Computed values

[PBEsol on HSE06 geometries] diamond cubic Si [Fd-3m], Co at a substitutional site (Co_Si), charge 0, spin 1/2, about C3v symmetry, nucleus: Si with 1 Co at 2.33 Å and 3 Si at 2.34 to 2.38 Å, 2.33 Å from the atom with the most spin, mean of 3 alike (remark: not fully relaxed; another electronic state than HSE06's; may be spin-contaminated): spin-up minus spin-down electron count in the atom's Voronoi cell = 0.017 electrons
[PBEsol on HSE06 geometries] 4H-SiC, F-on-C substitution (F_C), 4H polytype, charge +2, spin 1/2, on the quasi-cubic site of C, about Cs symmetry, nucleus: Si with 4 C at 1.87 to 1.89 Å, 3.08 Å from the atom with the most spin (remark: this charge is never the stable one): spin-up minus spin-down electron count in the atom's Voronoi cell = 0.010 electrons
[DD-PBE0 on HSE06 geometries] bixbyite In2O3 [Ia-3], Co-on-In substitution (Co_In), charge 0, spin 2, on the In site with 6 O at a mean 2.18 Å, about S6 symmetry, nucleus: Co with 6 O at 2.06 to 2.08 Å, part of the defect and with the most spin: spin-up minus spin-down electron count in the atom's Voronoi cell = 3.220 electrons
[DD-PBE0 on HSE06 geometries] β-Si3N4 [P63/m], Ga on Si's site, charge 0, spin 1/2, about Cs symmetry, nucleus: Si with 4 N at 1.68 to 1.76 Å, 3.48 Å from the atom with the most spin, mean of 2 alike: spin-up minus spin-down electron count in the atom's Voronoi cell = 0.000 electrons
[HSE06] Si2N2O [Cmc21], Fe-on-Si substitution (Fe_Si), charge 0, spin 2, about C1 symmetry, nucleus: Si with 1 O at 1.62 Å and 3 N at 1.71 to 1.73 Å, 2.98 Å from the atom with the most spin: spin-up minus spin-down electron count in the atom's Voronoi cell = 0.011 electrons, s-orbital spin population in the atom's PAW sphere = 0.002 electrons, spin-up minus spin-down p occupation in the atom's PAW sphere = 0.006 electrons, d contribution to the site's PAW-sphere spin magnetisation = 0.002 electrons
[PBEsol on HSE06 geometries] HfSiO4 [I41/amd], vacancy of O, charge -3, spin 1/2, about Cs symmetry, nucleus: Hf with 7 O at 2.09 to 2.38 Å and 1 Hf at 3.06 Å, 3.06 Å from the atom with the most spin (remark: the state is in doubt): spin-up minus spin-down electron count in the atom's Voronoi cell = 0.097 electrons
[DD-PBE0 on HSE06 geometries] polar orthorhombic HfO2 [Pca21], O-site vacancy (V_O), charge +1, spin 1/2, on the O site with 3 Hf at a mean 2.10 Å, about C1 symmetry, nucleus: Hf with 7 O at 2.04 to 2.26 Å, 6.47 Å from the atom with the most spin (remark: the electron may be partly the host's own): spin-up minus spin-down electron count in the atom's Voronoi cell = 0.004 electrons
[HSE06] HfZrO4 [Pc], interstitial H, polar orthorhombic phase, Hf and Zr in alternate (001) planes, charge 0, spin 1/2, about C1 symmetry, nucleus: Zr with 7 O at 2.03 to 2.29 Å, 3.55 Å from the atom with the most spin (remark: this charge is never the stable one): spin-up minus spin-down electron count in the atom's Voronoi cell = 0.008 electrons, s-orbital spin population in the atom's PAW sphere = 0.003 electrons, d contribution to the site's PAW-sphere spin magnetisation = 0.006 electrons
[DD-PBE0 on HSE06 geometries] zinc-blende Si0.5Ge0.5, Cu interstitial (Cu_i), an ordered alloy, charge 0, spin 1/2, about Td symmetry, nucleus: Si with 4 Ge at 2.40 Å, 7.21 Å from the atom with the most spin, mean of 4 alike (remark: probably depends on the cell's size): spin-up minus spin-down electron count in the atom's Voronoi cell = 0.003 electrons
[DD-PBE0 on HSE06 geometries] corundum (Al2O3), N–vacancy complex (N_O–V_O), charge +2, spin 1/2, about C1 symmetry, nucleus: Al with 4 O at 1.75 to 1.96 Å and 1 N at 1.86 Å, 1.86 Å from the atom with the most spin: spin-up minus spin-down electron count in the atom's Voronoi cell = -0.004 electrons
[r²SCAN on HSE06 geometries] monoclinic IGZO (InGaZnO4) [P2/m], technetium atom occupying a gallium lattice site, Ga and Zn ordered in rows, charge +2, spin 1, about Cs symmetry, nucleus: In with 6 O at 2.13 to 2.26 Å, 3.67 Å from the atom with the most spin, mean of 2 alike: spin-up minus spin-down electron count in the atom's Voronoi cell = 0.005 electrons
[PBEsol on HSE06 geometries] diamond-cubic Ge, vacancy–vacancy complex (V_Ge–V_Ge), at the measured lattice, charge -3, spin 1/2, about C1 symmetry, nucleus: Ge with 3 Ge at 2.48 to 2.52 Å, 3.29 Å from the atom with the most spin (remark: probably depends on the cell's size; sensitive to the k-mesh): spin-up minus spin-down electron count in the atom's Voronoi cell = 0.050 electrons
[DD-PBE0 on HSE06 geometries] rutile SnO2, N-on-O substitution (N_O), charge +3, spin 1, about C1 symmetry, nucleus: Sn with 6 O at 1.96 to 2.30 Å, 3.15 Å from the atom with the most spin (remark: this charge is never the stable one): spin-up minus spin-down electron count in the atom's Voronoi cell = 0.008 electrons
[r²SCAN on HSE06 geometries] C [Fd-3m], O on C's site next to a vacancy of C, charge 0, spin 1, about C3v symmetry, nucleus: C with 4 C at 1.50 to 1.56 Å, 1.5 Å from the atom with the most spin, mean of 6 alike: spin-up minus spin-down electron count in the atom's Voronoi cell = 0.002 electrons
[r²SCAN on HSE06 geometries] A-type La2O3, La-site vacancy (V_La), charge -2, spin 1/2, about Cs symmetry, nucleus: La with 7 O at 2.33 to 2.78 Å, 2.78 Å from the atom with the most spin (remark: this charge is never the stable one; the state is in doubt): spin-up minus spin-down electron count in the atom's Voronoi cell = -0.001 electrons
[HSE06] zinc-blende GaP [F-43m], interstitial Ga, charge +2, spin 1/2, about Td symmetry, nucleus: Ga with 4 P at 2.33 to 2.47 Å and 1 Ga at 2.87 Å, 2.87 Å from the atom with the most spin, mean of 6 alike: spin-up minus spin-down electron count in the atom's Voronoi cell = 0.017 electrons, s-orbital spin population in the atom's PAW sphere = 0.008 electrons, spin-up minus spin-down p occupation in the atom's PAW sphere = 0.009 electrons, d contribution to the site's PAW-sphere spin magnetisation = 0.002 electrons